Calculated properties

An O atom (bonded to 3 In and 1 Ga; to 2 In and 1 Ga without the defect; 3.55 Å from the defect) at interstitial H (charge +1; as a hydroxyl; nearest metals In at 2.7 Å, Ga at 2.7 Å, In at 2.7 Å, Ga at 2.8 Å and In at 2.9 Å) in amorphous In-Ga oxide (In:Ga = 1:1) was studied in LAK on r²SCAN geometries (remark: such values missed their lab check; a learned potential made the glass; includes a lasting rearrangement of the glass), where its ¹⁷O quadrupolar coupling constant C_Q equals -2.16 MHz.

Within r2SCAN, a Zn atom (bonded to 4 O; 3.80 Å from the defect) at an O vacancy (charge 0; the missing O was bonded to 2 Ga and 2 Zn; nearest metals Zn at 1.7 Å, Ga at 1.8 Å, Ga at 1.8 Å, Zn at 2.6 Å and Zn at 3.1 Å) in a-GaZnO (Ga:Zn = 1:1) (remark: not checked against measurements; a learned potential made the glass; with the core hole its sign may differ) is found to have an initial-state Zn 1s core-level shift (CLS) from the mean Zn binding energy in the defect-free film of -0.82 eV and an initial-state ΔBE(Zn 1s) vs. the same atom without the defect of -0.08 eV.

C2H6* → C2H5* + H* on Ir(211) was studied in harmonic transition-state theory on optB88-vdW//rev-vdW-DF2 (remark: the same calculation in rev-vdW-DF2 missed its lab check on barriers), where its decadic logarithm of the forward rate coefficient in s⁻¹ at 200 °C equals 10.2, its decadic logarithm of the forward rate coefficient in s⁻¹ at 300 °C equals 10.5, its decadic logarithm of the forward rate coefficient in s⁻¹ at 400 °C equals 10.8, its log10 of the site-normalized backward rate constant in s⁻¹ at unit coverages, 300 °C equals 4.4 and its log10 γ at 300 °C, γ = reaction probability per gas-surface collision equals -0.8.

Within rev-vdW-DF2, an adlayer of atomic O on Ni(111) (0.85 nm² cell) (remark: not checked against measurements) is found to have a mean formation energy per adsorbate at 1.2 per nm², against O2(g) of -2.47 eV, a mean formation energy per adsorbate at 4.7 per nm², against O2(g) of -2.48 eV, a mean formation energy per adsorbate at 7.1 per nm², against O2(g) of -2.26 eV, a mean formation energy per adsorbate at 9.4 per nm², against O2(g) of -2.10 eV, a mean formation energy per adsorbate at 10.6 per nm², against O2(g) of -1.95 eV and a mean formation energy per adsorbate at 11.8 per nm², against O2(g) of -1.84 eV.

BaHg2Tl2 in P42/mnm (r2SCAN structure) was studied in PBEsol + Boltzmann transport with a constant mean free path (remark: not checked against measurements), where its transverse ordinary magnetoresistance Δρ/ρ0 (three-axis mean, B × mean free path = 100 T·nm) equals 4.4 %, its transverse ordinary magnetoresistance Δρ/ρ0 (three-axis mean, B × mean free path = 1000 T·nm) equals 69 %, its longitudinal orbital MR ratio [ρ(B) − ρ(0)]/ρ(0) at Bℓ = 100 T nm, three-axis mean equals 2.4 % and its longitudinal orbital MR ratio [ρ(B) − ρ(0)]/ρ(0) at Bℓ = 1000 T nm, three-axis mean equals 28 %.

Ru interstitial in a-Nb2O5 (charge +4, Fermi level at mid-gap, mean over cells' lowest sites) was studied in PBEsol on r²SCAN geometries (remark: not checked against measurements; a learned potential made the glass; the glass settled further in some cells), where its dissolution energy relative to bulk Ru equals 0.28 eV and its formation energy with μ_Ru set to the energy of an isolated Ru atom equals -7.49 eV.

An In atom (neighbours O at 2.05, 2.06, 2.06 and 2.32 Å; H at 2.35 Å; nearest metal Ga at 3.15 Å; 2.35 Å from the defect) at an O vacancy holding one H (charge 0; as H on metal; the missing O was bonded to 3 In and 1 Ga; nearest metals In at 2.1 Å, In at 2.4 Å, Ga at 2.6 Å, In at 3.0 Å and In at 3.0 Å) in a-InGaZnO (In:Ga:Zn = 4:1:1) was studied in LAK on r²SCAN geometries (remark: not checked against measurements; a learned potential made the glass; the isotropic part lacks core polarization; this form is never the stable one in HSE06), where its ¹¹⁵In Fermi contact hyperfine coupling equals 254 MHz, its smallest-magnitude eigenvalue of the In-115 hyperfine matrix equals 212 MHz, its principal ¹¹⁵In hyperfine coupling constant of intermediate magnitude equals 216 MHz and its ¹¹⁵In hyperfine coupling tensor principal component (largest in magnitude) equals 335 MHz.

A Zn atom (bonded to 3 O; to 4 O without the defect; 2.60 Å from the defect) at an O vacancy (charge 0; the missing O was bonded to 1 In, 1 Ga and 1 Zn; nearest metals In at 1.4 Å, Ga at 1.4 Å, Zn at 2.6 Å, Zn at 3.4 Å and Zn at 3.5 Å) in underdense amorphous InGaZnO4 of density 5.24 g/cm³ was studied in r2SCAN (remark: not checked against measurements; a learned potential made the glass; with the core hole its sign may differ), where its initial-state Zn 1s core-level shift (CLS) from the mean Zn binding energy in the defect-free film equals 0.82 eV and its initial-state ΔBE(Zn 1s) vs. the same atom without the defect equals 1.10 eV.